First-principles data

| formula | system | theory | remark | E$_B$(Si 2p3/2) (adsorbate-free surface E$_{vac}$ = 0, calibrated to one experimental line) [eV] | Si 2p3/2 relative binding energy (substrate line set to zero) [eV] |
|---|---|---|---|---|---|
| bare Si(100), with buckled dimers (p(2×2)) | surface Si atom (bonded to 3 Si, and to Zr of the adsorbate; 0.2 Å below the adsorbate-free surface's top heavy atom) beside intact adsorbed ZrCp(NMe2)3, coverage 0.85 per nm² | HSE06 ΔSCF on r²SCAN+rVV10 geometries | its lab check passed, but had no case like this; partly dissociated, with a bond stretched by over 18% | 103.75 | -0.54 |